| formula | symmetry | case | method | remark | result |
|---|---|---|---|---|---|
| Nb3AlC2N2 | P3m1 | neutral Al-on-Nb antisite (next to 1 C and 3 N), 32-atom cell, from the pure elements | rMS-RPBEl | doubtful: it includes the strain energy of another functional's geometry | defect formation enthalpy ΔHf -1.04 eV |
| Ca-Pt-Ni compound Ca2PtNi3 | R-3m | C_i⁰ center, 24-atom simulation cell, with respect to the elemental phases | r2SCAN | - | defect formation enthalpy ΔHf -0.08 eV |
| Au-Al compound AuAl | Pnma | (010)-oriented surface, 3.5 Å thick film | r2SCAN | - | average distance from each atom to its closest neighbor 2.469 Å; film thickness measured between the outermost atomic centers 1.413 Å; smallest interatomic separation 2.469 Å |
| RaPdO3 | P63mc | Ag substituting for Pd, 1 in 6 | PBEsol+U | - | net spin magnetization integrated over the cell 0.999 μ_B; largest on-site spin moment 0.292 μ_B |
| BaSbAs2 | C2/m | - | HSE06 | - | electronic DOS in a window of about ±0.4 eV centered on the Fermi energy 0.045 states/eV per atom |
| Ta-W-Mo compound Ta2W3Mo4 | P-3m1 | (11-20)-oriented surface, 6.7 Å thick film | HSE06 | - | E_vac − EF 4.78 eV |
| iridium ruthenium oxide (Ir3RuO8) | Immm | - | r2SCAN | - | bulk modulus B 296 GPa |
| SnAgBaNaSe4 | I-4 | (100)-oriented surface, 7.4 Å thick film | mBEEF | - | calculated Eg (direct) 2.029 eV |
| Ta-Ti-Nb compound TaTi4Nb4 | Fmm2 | - | HSE06 | - | formation energy per atom 0.09 eV/atom |
| calcium iridium oxide (CaIrO3) | Pnma | - | HSE06 | - | electronic DOS in a window of about ±0.4 eV centered on the Fermi energy 0.337 states/eV per atom |
| yttrium scandium nitride (YSc2N3) | Cmcm | Si_N center (next to 2 Sc and 3 Y), site fraction 1/18 | PBEsol | - | net spin magnetization integrated over the cell 1 μ_B; largest on-site spin moment 0.289 μ_B |
| SnHgS2 | P-1 | (001) surface, 9.2 Å film | r2SCAN | - | average distance from each atom to its closest neighbor 2.815 Å; film thickness measured between the outermost atomic centers 8.846 Å; smallest interatomic separation 2.483 Å |
| Zr5NiSb3 | P63/mcm | - | vdW-DF3-opt1 | - | electronic DOS in a window of about ±0.4 eV centered on the Fermi energy 0.683 states/eV per atom |
| strontium scandium iron oxide (SrSc2FeO6) | R-3 | V_Sc⁰ center, 30-atom host supercell | r2SCAN | - | electronic DOS in a window of about ±0.4 eV centered on the Fermi energy 0.030 states/eV per atom; spin polarization near EF -67.25 %; net spin magnetization integrated over the cell 9 μ_B; largest on-site spin moment 2.451 μ_B |
| ZrSi2 | C2/c | Sb substituting for Si (next to 2 Si and 6 Zr), 1 in 20 | MVS | - | electronic DOS in a window of about ±0.4 eV centered on the Fermi energy 0.275 states/eV per atom |
| vanadium tungsten germanide (V6WGe) | Pm-3 | Zr_W center, site fraction 1/4 | r²SCAN+rVV10 | - | electronic DOS in a window of about ±0.4 eV centered on the Fermi energy 0.896 states/eV per atom |
| Zn2OSe | I-42d | - | SevenNet-l3i5 (machine-learned potential) | - | softest optical mode frequency at q = 0 (negative if unstable) 78.42 cm⁻¹ |
| LaScCu4 | Cmmm | Ni substituting for Cu, 1 in 16 | SevenNet-0 (machine-learned potential) | - | substitutional energy -0.31 eV |
| calcium gold copper germanide (CaAuCuGe2) | I-4m2 | - | PBEsol | - | electronic DOS in a window of about ±0.2 eV centered on the Fermi energy 0.309 states/eV per atom |
| lanthanum tantalum nitride (LaTa2N4) | Cmcm | V_Ta⁰ center, 42-atom simulation cell, with respect to the elemental phases | optPBE-vdW | doubtful: it includes the strain energy of another functional's geometry | defect formation enthalpy ΔHf 4.69 eV |
| HgZnS2 | - | (110) film, about 8 Å thick (on the ordered crystal's own axes), with Te for the outermost S | r2SCAN | - | ionization potential 5.54 eV |
| LiNbO3-type SnZnO3 | R3c | Nb_Sn center, 25% Nb substitution | OFR2 | doubtful: the moment doesn't fit the electron count, so bands are partly filled on this k-mesh | net spin magnetization integrated over the cell 0.870 μ_B; largest on-site spin moment 0.519 μ_B |
| BiCa4Sb3O14 | C2/m | - | PBEsol | - | formation energy per atom -2.14 eV/atom |
| In3Al3P4Sb2 | P1 | neutral Sb interstitial, 48-atom cell, from the pure elements | r2SCAN | - | defect formation enthalpy ΔHf 2.95 eV |